Computed values

Formula  Symmetry  Case  Theory  Remark  Result
PbSn2S3  I4/mmm  -  r²SCAN+rVV10  -  V/N 24.9 Å3/atom
Pd6Cd  R-3  -  r²SCAN+D3(BJ)  -  average DOS within approximately ±0.2 eV of the Fermi level 0.962 states/eV per atom
In2AgLiSe4  Ama2  -  DFT (r2SCAN)  -  total energy with respect to the I-4-ordered phase 49.29 meV/atom
TaTlCsCl6  P3m1  (0001) in-plane biaxial strain of +3%  DFT (PBEsol)  -  average DOS within approximately ±0.2 eV of the Fermi level 1.065 states/eV per atom; strain energy per atom 5.315 meV/atom; average in-plane stress (σxx + σyy)/2 (tensile > 0) 0.932 GPa
Li2InScSSe3  P1  -  PET-OMat-S (machine-learned potential)  -  E_f -1.18 eV atom⁻¹
CuHgGe2P3As  P1  -  DFT (r2SCAN)  -  E_f -0.02 eV atom⁻¹
Al4AgCoSc2  Amm2  -  DFT (r2SCAN)  -  E_f -0.45 eV atom⁻¹
AlCu4  R-3m  +1.8% [0001]/[11-20] shear strain  DFT (PBEsol)  -  average DOS within approximately ±0.2 eV of the Fermi level 0.323 states/eV per atom; strain energy per atom 0.629 meV/atom; τ 0.938 GPa
Mn6Te5S  R32  -  DFT (PBEsol)  not the ground state  bulk elastic modulus 41 GPa
HgAg2SbTe4  I-42m  -  hybrid DFT (HSE06)  -  calculated energy band gap 0.00 eV
Nb2V9  C2/m  at p = 6 GPa  DFT-LDA  -  calculated energy band gap 0.00 eV
C10H6S2  P-1  -  M05-2X  -  calculated min. direct gap 5.662 eV
Cr2GaNaO8  C2/m  (100) in-plane biaxial strain of +1.2%  DFT (PBEsol)  -  calculated min. direct gap 2.181 eV
C6H8Cl2N2Ni  P2/c  -  optB86b-vdW+U  -  electron effective mass 2.21 m0
Co2PtSc  P4/mmm  AFM ↑↓↑↓  HISS  -  total magnetic moment per atom 0.00 Bohr magnetons per atom
AgNb2  Fmmm  -  DFT (PBEsol)  without LO-TO splitting  highest phonon wavenumber at q = 0 (without LO–TO splitting) 199 cm-1
CuTlSe  P63/mmc  -  DFT (PBEsol)  without LO-TO splitting  highest phonon wavenumber at q = 0 (without LO–TO splitting) 212 cm-1
CoTaSc2  Imm2  (010) in-plane biaxial strain of +1%  DFT (r2SCAN)  -  lattice constant a 3.247 angstrom; cell length b 4.715 angstrom; lattice parameter c 9.636 angstrom; volumetric mass density 7.424 g cm⁻³; average nearest-neighbour interatomic distance 2.615 angstrom; min. Co–1NN distance 2.439 angstrom
In3Au3Ni3Pd  P3m1  -  hybrid DFT (HSE06)  doubtful: it includes the strain energy of another functional's geometry  E_f -0.16 eV atom⁻¹
Zn10PdNi  Imm2  under uniaxial strain of +2.25% in the [010] direction  PBEsol+DMFT  -  largest local d moment surviving at long times in the paramagnet 0.043 μB; max. d-shell μ_inst 0.868 μB; quasiparticle mass renormalisation 1.051
SrY2S3  P-3m1  P3m1 order with 17% unlike pairs  DFT (r2SCAN)  -  volumetric mass density 4.367 g cm⁻³; average nearest-neighbour interatomic distance 2.819 angstrom; lattice constant a 4.014 angstrom; lattice parameter c 19.70 angstrom
CuPd2Ta  I4/mmm  -  WC  -  calculated energy band gap 0.00 eV
CSe2  P42/mnm  -  HSE06+D3  doubtful: it relaxed to a cell whose proportions differ from the given one's by over 8%  calculated min. direct gap 3.268 eV; single-crystal elastic constant C11 2.81 GPa; single-crystal elastic constant C12 2.68 GPa; single-crystal elastic constant C13 2.52 GPa; single-crystal elastic constant C33 3.83 GPa; single-crystal elastic constant C44 0.86 GPa
CoNiPt2  P-6m2  -  PBEsol+DMFT  -  largest local d moment surviving at long times in the paramagnet 1.562 μB; max. d-shell μ_inst 1.894 μB; quasiparticle mass renormalisation 3.145